Computed values

tetragonal ScRh₂PtB [P4/mmm] / hybrid DFT (HSE06) / density of states N(E) averaged over approximately EF ± 0.2 eV 0.032 states/eV per atom
tetragonal CrRhPtPd [P4mm], under biaxial strain of -1.5% in the (100) plane / DFT-PBEsol / volume per atom 13 Å3/atom
orthorhombic Zr₃CuAs [Cmcm] / DFT (r2SCAN) (remark: doubtful: it relaxed to a cell whose proportions differ from the given one's by over 8%) / Debye temperature ΘD from the average sound velocity 273.5 K
tetragonal ZrPt₆Al [P4/mmm] / MACE-MPA-0 (machine-learned potential) / elastic modulus C44 109.0 GPa / VRH Poisson's ratio 0.335 / polycrystalline longitudinal elastic wave velocity vl 4.561 km s⁻¹ / polycrystalline shear wave velocity 2.272 km s⁻¹ / Debye temperature ΘD from the average sound velocity 302.2 K